r2SCAN+rVV10//rev-vdW-DF2 run on H loss from adsorbed CHNH to give HCN* and H* on β-Mo2N(001) with Mo/N termination (remark: the same calculation in rev-vdW-DF2 missed its lab check) finished: forward barrier E_a,fwd, referenced to the adsorbed reactant = 1.17 eV
LAK on r2SCAN geometries run on In-Zn-O in the amorphous phase (In:Zn at. ratio 1:3), O atom (bonded to 1 In and 3 Zn; 2.86 Å from the defect) at an O vacancy holding one H (charge +1; as H on metal; the missing O was bonded to 2 In and 1 Zn; nearest metals Zn at 1.8 Å, In at 2.1 Å, Zn at 2.7 Å, In at 2.7 Å and Zn at 2.9 Å) (remark: such values missed their lab check; a learned potential made the glass; includes a lasting rearrangement of the glass) finished: ¹⁷O quadrupole coupling constant (C_Q) = 2.57 MHz
optB86b-vdW on r2SCAN geometries run on hexagonal TaN [P-6m2], Ag impurity, rich limits set by the pure elements or spontaneous vacancies, ignoring other compounds (remark: not checked against measurements; a lower, disordered structure isn't counted; this route is in doubt) finished: equilibrium interstitial diffusion activation energy Q in the Ta-rich limit, measured from its lowest-energy site = 10.73 eV, equilibrium interstitial diffusion activation energy Q in the N-rich limit, measured from its lowest-energy site = 13.40 eV
HISS run on complex of hydrogen with silicon-site boron close to where SiO2 meets (001)-oriented Si, 3.7 Å into the Si from interface 1 (remark: one site in one model; shallow levels aren't counted) finished: stable defect charge state q from VBM to CBM of Si = 0.00 e
r2SCAN-D4//PBE0-D3(BJ) run on gas-phase reaction HCOOH → H2O + CO (remark: the same calculation in ωB97M-V missed its lab check on main-group barriers) finished: activation enthalpy at 298 K (one step) = 269.2 kJ/mol
DFT (r2SCAN) run on cubic Al [Fm-3m], cleavage along the (100) plane, cut between atomic planes 1.99 Å apart finished: bonds cut per unit area of the cleavage plane = 50.3 per nm², elastic stiffness C′_33 (x′_3 along the plane normal) = 144 GPa
PBE0-D3(BJ)//ωB97X-D3(BJ) run on CoHF + H channel of gas-phase CoH2F dissociation (remark: not checked against measurements; a ground state's spin is unsure; a species has a lower, rearranged form) finished: D_0 = 0.42 eV
PW6B95-D3(BJ)//ωB97X-D3(BJ) run on gas-phase abstraction Ru(EtCp)2 + H → Ru(cyclo[C(CHCH3)CHCHCHCH])(EtCp) + H2 (remark: the same calculation in ωB97M-V missed its lab check on activation energies) finished: 298 K activation enthalpy for the doublet channel measured from the separated-reactant asymptote = 11.4 kJ/mol
HSE06 ΔSCF on r2SCAN+rVV10 geometries run on Si3N4 (amorphous, 4.3 NH2 + 4.3 NH per nm²), Sn atom (bonded to 4 N, and to N of the surface) of intact adsorbed Sn(NMe2)4, coverage 0.86 per nm² (remark: not checked against measurements; one small patch, and a learned potential made the glass; the surface is metastable, as it has a lower form; partly dissociated, with a bond stretched by over 18%; a bond of the surface opens; less sure, as electrons probably drifted into a level that the hole pulls down) finished: core-level Sn 3d5/2 binding-energy shift (relative to Sn bonded to 4 N in gaseous Sn(NMe2)4) = -0.42 eV
DFT (r2SCAN) run on wurtzite ZnO [P63mc], F on O's site next to Li on Zn's site, in its lowest form at each charge (remark: not checked against measurements) finished: minimum principal component of the elastic dipole tensor for q = 0 (positive = expansive) = -0.5 eV, P_2 (q = 0), elastic dipole tensor eigenvalue with P_1 ≤ P_2 ≤ P_3 (positive for expansion) = -0.1 eV, maximum eigenvalue of the elastic dipole tensor P_ij for q = 0 (positive = expansive) = 0.5 eV
r2SCAN+rVV10//rev-vdW-DF2 run on layer of CO adsorbates on the mixed Sc–Si termination of ScSi(010) (axis convention c < a < b), 1.16 nm² cell (remark: not checked against measurements; the surface itself rearranges; the program warned about an electronic state) finished: average binding energy per adsorbate at 13.8 per nm², with negative meaning bound = -0.97 eV
optB88-vdW//rev-vdW-DF2 run on the reaction CN* → C* + N* on Mo(110) precovered with 10.7 O per nm², 1.12 nm² cell (remark: the same calculation in rev-vdW-DF2 missed its lab check on clean surfaces' barriers; the layer rearranges into a higher form than its reference, and a lower one may exist; the layer has a lower arrangement that the search missed; the barrier may be far too high, as the path may not begin at the reactant's lowest pose; the surface itself rearranges) finished: activation barrier for the back reaction starting from separately adsorbed products = 2.34 eV